First-principles data

Compound & System & Theory & Quadrupole coupling eQVzz/h of ²⁷Al [MHz] & Net spin on the atom (in its Voronoi cell) [electrons] \\
\hline
w-AlN & Cr substituting for Al (CrAl), charge -2, spin 5/2, about C3v symmetry, nucleus: Al with 4 N at 1.82 to 1.91 Å, 3.16 Å from the atom with the most spin, mean of 3 alike & r2SCAN on HSE06 geometries & -5.50 & 0.012 \\